1. Bi2Sr2O5 in Pnma, No. 62: the study of doping limits (r²SCAN, against HSE06's band edges) p-type doping limit above the valence-band top 0.50 eV, n-type doping limit below the conduction-band bottom 0.17 eV
2. FeNi2Te in Amm2: DFT (r2SCAN) mean surface energy of the equilibrium shape 0.46 J/m², share of the equilibrium shape on its main form of face 73 %, elongation of the equilibrium shape 1.02
3. Sn2In2Mg2O9 in P-3c1, No. 165: DFT (r2SCAN) bulk modulus 159 GPa
4. Cd3Te2F2 in P42/nmc, No. 137: r²SCAN+rVV10 volume 25 Å³ per atom